Computed values

- amorphous InGaZnO4 of low density (4.75 g/cm³), O atom (bonded to 2 Ga and 1 Zn; 3.48 Å from the defect) at interstitial H (charge +1; as a hydroxyl; nearest metals Ga at 2.4 Å, Zn at 2.5 Å, Zn at 2.7 Å, Zn at 2.7 Å and Zn at 3.2 Å): r²SCAN (remark: such values missed their lab check; a learned potential made the glass) quadrupole coupling C_Q of ¹⁷O 4.85 MHz, field-gradient asymmetry η 0.44